DFT results

1. silicon atom hopping along the O-Si⁴⁺-O linkage in model E of the amorphous SiO₂ network (around site 32, Si-O-Si bond angles of 120° and 133°) at a strain of +1.5%: r2SCAN (VASP, relaxed, arrangements: 3) energy after the jump minus energy before 0.530 eV
2. B diffusion hop via Si⁰–Si³⁺–O at the SiO₂/Si(001) interface (q = +1, model A, entry 5, d(Si–Si) = 2.33 Å, ∠Si–O–Si = 131°): HSE06 (VASP, on a learned potential's structure, mesh: 2) energy after the jump minus energy before -0.700 eV